Computed values

We ran r2SCAN+rVV10 with HSE06 band edges on the point defect Ni_Al in ordered Ga0.5Al0.5Sb [P-4m2, tetragonal] (alloy with ordered site occupancies, growth conditions best suited to forming the defect, μ_Ni − μ_Ni(elemental) = -0.86 eV, μ_Al − μ_Al(elemental) = -0.48 eV) (remark: not checked against measurements) and found that its ΔE_f(q = 0) with the Fermi energy at the VBM is 2.04 eV, its ΔE_f(q = -1) with the Fermi energy at the VBM is 2.47 eV, its ΔE_f(q = -2) with the Fermi energy at the VBM is 3.45 eV and its E_form (E_F at midgap) is 1.93 eV.
When the point defect W_Zr in ordered Hf0.5Zr0.5O2 [P-1, triclinic] (alloy with ordered site occupancies, growth conditions best suited to forming the defect, μ_W − μ_W(elemental) = 0 eV, μ_Zr − μ_Zr(elemental) = -4.94 eV) is calculated with r2SCAN with HSE06 band edges (remark: not checked against measurements), the ΔE_f(q = -3) with the Fermi energy at the VBM is 15.98 eV.
We ran r2SCAN with HSE06 band edges on the point defect O_P in ordered Ga0.75Al0.25P [P-43m, cubic] (alloy with ordered site occupancies, growth conditions best suited to forming the defect, μ_O − μ_O(elemental) = -5.22 eV, μ_P − μ_P(elemental) = -1.05 eV) (remark: not checked against measurements) and found that its ΔE_f(q = +1) with the Fermi energy at the VBM is 2.18 eV and its ΔE_f(q = -1) with the Fermi energy at the VBM is 5.11 eV.
When Er on Ge's site in alpha-GeSe [Pnma] (with chemical potentials relative to the elements of 0 eV for Er and 0 eV for Ge) is calculated with r2SCAN+rVV10 with HSE06 band edges (remark: the guest's 4f shell is frozen; not checked against measurements), the ΔE_f(q = +1) with the Fermi energy at the VBM is -4.21 eV and the E_form (E_F at midgap) is -3.53 eV.